Ba2TiRuO6 (No. 65), point defect La_Ba, 1 in every 6 substituted
functional: HSE
remark: doubtful: the cells may be in different spin or electronic states, so their differences needn't come from the stated change
electronic density of states near the Fermi level (within about 0.4 eV): 0.043 states/eV per atom